| formula | symmetry | theory | density of states within about 0.2 eV of the Fermi level [states/eV per atom] |
|---|---|---|---|
| PdAg2 | C2/m | PBE | 0.298 |